Simulation summary

HSE06 predicts that CsZnSb (No. 194) (remark: doubtful: it includes the strain energy of another functional's geometry) has a formation energy of -0.47 eV/atom. TM gives MgRh2AgB (No. 123) a formation energy of -0.20 eV/atom. PET-OMAD-S (machine-learned potential) predicts that ordered In0.6Ga0.4As (No. 119) has a formation energy of -0.23 eV/atom. r²SCAN gives ScIrRhGa (No. 216) a formation energy of -0.97 eV/atom. GAM gives In7As4Sb3 (No. 160) a formation energy of -0.07 eV/atom. HSE06 predicts that LaCuSb (No. 194) has a formation energy of -0.96 eV/atom. MS-B86bl predicts that Zr3CN (No. 155) (remark: doubtful: it includes the strain energy of another functional's geometry) has a formation energy of -1.04 eV/atom. optPBE-vdW predicts that Y2Sc3N5 (No. 160) has a formation energy of -1.69 eV/atom. LDA predicts that FeRhNi4 (No. 38) (remark: doubtful: it includes the strain energy of another functional's geometry) has a formation energy of 0.00 eV/atom. r²SCAN gives Ba2NiCu (R3m) a formation energy of 0.00 eV/atom. MACE-MPA-0 (machine-learned potential) gives V4Cr3Fe (No. 5) a formation energy of -0.06 eV/atom. LDA predicts that MgCaRh2Ge2 (No. 99) has a formation energy of -0.68 eV/atom. BLYP gives Cu2ZnI4 (No. 121) a formation energy of -0.44 eV/atom. PET-MAD-S 1.6 (machine-learned potential) gives Sr2CuZn (No. 38) a formation energy of -0.13 eV/atom. r²SCAN predicts that CsLiGa2S4 (I-4) has a formation energy of -1.06 eV/atom. LDA gives AlSBr (C2/m) (remark: doubtful: it includes the strain energy of another functional's geometry) a formation energy of -1.26 eV/atom.